Computed values

| Compound | Space group | Case | Method | Longest distance from Au to its first shell of neighbours [Å] |
|---|---|---|---|---|
| Ta4Pd3Au | Pm | biaxially strained by -0.5% in the (100) plane | r2SCAN meta-GGA | 2.790 |
| W2Pd2AgAu | Imma | - | r2SCAN meta-GGA | 2.974 |